Q: What does DFT (r2SCAN) give for Ho3Ir [#62]?
A: The density is 10.92 g/cm³ and the states at Fermi level is 0.86 per eV per atom.

Q: What does DFT (r2SCAN) give for the (22-1) surface of CdNiGe2O6 [C2/c]?
A: The surface energy is 1.03 J/m2.

Task: estimate the r2SCAN, against HSE06's band edges result for a substitutional Be impurity at the Al site (Be(Al)) in AlCsO4RbTl [#82].
Answer: defect's acceptor level, above the valence-band top 1.54 eV and defect's deepest level, from the nearer band edge 1.54 eV

Task: estimate the HSE06 with spin-orbit coupling where it matters, at 300 K result for Cu3Ga3P8S4Si5 [#1].
Answer: density-of-states mass of the holes in HSE06 2.17 mₑ

Q: What does a learned potential, on a structure that the potential relaxed and DFT didn't give for Al4N9Zr12 [#193]?
A: The volume by a learned potential, on a structure that it relaxed and DFT didn't is 13.96 Å³ per atom, the formation energy by a learned potential, on a structure that it relaxed and DFT didn't is -1.422 eV per atom and the energy above rivals by a learned potential, on a structure that it relaxed and DFT didn't is 108 meV per atom.

Task: estimate the r2SCAN+rVV10 result for La32NTe23 [I-4].
Answer: calculated band gap 0.00 eV

Q: What does r2SCAN+rVV10 give for Ag2HgSiTe4 [#82]?
A: The shear modulus is 14 GPa and the Young's modulus is 38 GPa.

Task: estimate the r2SCAN+rVV10 result for S3SiSn(001) surface [#1].
Answer: semilocal ionisation energy 5.35 eV and semilocal electron affinity 3.30 eV

Q: What does DFT (r2SCAN) give for BaNb2O6 [#2]?
A: The electron self-trapping energy is 0.70 eV, the depth of the self-trapped electron's level is 1.83 eV and the depth of the level of an electron self-trapped on Nb is 1.83 eV.

Q: What does r2SCAN+U give for Mg4O14W3 [#2]?
A: The density is 6.17 g/cm³, the energy above competing phases is 53 meV/atom and the states at Fermi level is 0.09 per eV per atom.

Q: What does hybrid DFT (HSE06) give for Ba4PbMo5O10F20 [P1]?
A: The calculated band gap is 4.76 eV.

Task: estimate the DFT (r2SCAN) result for As2Th [#62].
Answer: magnetic moment 0.00 μB/atom